Calculated properties

With rVV10, we obtain for C4 Cl3 Co1 Ge1 O4 (R3) (at 1.5 gigapascals) a lowest optical phonon frequency at Γ (imaginary shown as negative) of 72.70 cm^-1.
Calculations on Hg2 Li1 Mg3 (P4/mmm) with PET-OMat-S (machine-learned potential) yield a lowest optical phonon frequency at Γ (imaginary shown as negative) of 39.53 cm^-1.
With PET-OMat-S (machine-learned potential), we obtain for Ag1 Cu1 Rh4 (Amm2) a lowest optical phonon frequency at Γ (imaginary shown as negative) of 110.0 cm^-1.
With MACE-MPA-0 (machine-learned potential), we obtain for In2 Ni1 O4 (Imma) a lowest optical phonon frequency at Γ (imaginary shown as negative) of 97.06 cm^-1.
With PET-MAD-S 1.6 (machine-learned potential), we obtain for Al3 Hf2 Zn3 (Pmmm) a lowest optical phonon frequency at Γ (imaginary shown as negative) of 104.9 cm^-1.
With PET-OMat-S (machine-learned potential), we obtain for Rh3PtAl4 (R-3m) a lowest optical phonon frequency at Γ (imaginary shown as negative) of 97.88 cm^-1.
With Stillinger-Weber (force field), we obtain for Cd5 S3 Se3 Zn1 (P3m1) a lowest optical phonon frequency at Γ (imaginary shown as negative) of 39.01 cm^-1.
Calculations on O6 Pd1 Ta2 (P4₂/mnm) with PET-OMat-S (machine-learned potential) yield a lowest optical phonon frequency at Γ (imaginary shown as negative) of 48.92 cm^-1.
With MACE-MPA-0 (machine-learned potential), we obtain for N1 Sc1 Ti2 (R3̄m) a lowest optical phonon frequency at Γ (imaginary shown as negative) of 66.13 cm^-1.
With PET-OMat-S (machine-learned potential), we obtain for Co1 Ir2 Mn4 (R3̄m) a lowest optical phonon frequency at Γ (imaginary shown as negative) of 70.66 cm^-1.
With DFT (PBEsol), we obtain for Ni1 Te4 Y5 (I4/m) a lowest optical phonon frequency at Γ (imaginary shown as negative) of 35.16 cm^-1.
Calculations on ZrAgSn (P-62m) with PET-MAD-S 1.6 (machine-learned potential) yield a lowest optical phonon frequency at Γ (imaginary shown as negative) of -31.21 cm^-1.